Calculated properties

A (110) slab of TiNbV [P4/nmm, No. 129] (8.9 Å film) was studied in r2SCAN+rVV10, where its density of states within about 0.2 eV of the Fermi energy equals 1.387 states/eV per atom. Within HISS, a thin (10-10)-oriented layer of Y<sub>3</sub>Sb<sub>2</sub>Te (about 11 Å thick ({211} on the underlying cubic axes)) is found to have a density of states within about 0.2 eV of the Fermi energy of 0.538 states/eV per atom. A (100) slab of ZrTaC<sub>2</sub> [P4/nmm, No. 129] (4.8 Å film) was studied in HSE06, where its density of states within about 0.2 eV of the Fermi energy equals 0.292 states/eV per atom. The (11-20) surface of BaSrPtGe [R3m] (6.6 Å film) was studied in PBEsol, where its density of states within about 0.2 eV of the Fermi energy equals 0.959 states/eV per atom. Within PBEsol, a thin (110)-oriented layer of Fe<sub>2</sub>Ge (about 11 Å thick, with Co for the outermost Fe) is found to have a density of states within about 0.2 eV of the Fermi energy of 0.975 states/eV per atom, a spin polarisation of the electronic states near the Fermi level of -50.81 % and a largest atomic spin magnetic moment of 2.282 μ_B. Within PBEsol, SrFeO<sub>2</sub>Cl [C2/m, No. 12] (remark: not the ground state) is found to have a density of states within about 0.2 eV of the Fermi energy of 0.419 states/eV per atom, a spin polarisation of the electronic states near the Fermi level of -60.08 %, a polycrystalline shear modulus in the Voigt-Reuss-Hill approximation of 23.53 GPa, a Hill Young's modulus E<sub>H</sub> of 62.58 GPa, a largest atomic spin magnetic moment of 3.124 μ_B and a Poisson's ratio from the Hill-averaged bulk and shear moduli of 0.330. Within HSE06, a thin (10-10)-oriented layer of Ni<sub>6</sub>Zn<sub>2</sub>Ge (about 12 Å thick (on the ordered crystal's own axes), with Au for the outermost Ni) is found to have a density of states within about 0.2 eV of the Fermi energy of 0.427 states/eV per atom. Within WC, Fe<sub>2</sub>Co<sub>2</sub>PtNi [P-3m1, No. 164] is found to have a density of states within about 0.2 eV of the Fermi energy of 0.577 states/eV per atom, a spin polarisation of the electronic states near the Fermi level of -41.86 % and a largest atomic spin magnetic moment of 2.659 μ_B.